Calculated properties

trigonal Mn2CaAs2 [P-3m1], start: r²SCAN / spin-polarised G0W0 from r²SCAN / margin from the conduction edge up to the lowest empty d level by G0W0 from r2SCAN: 0.00 eV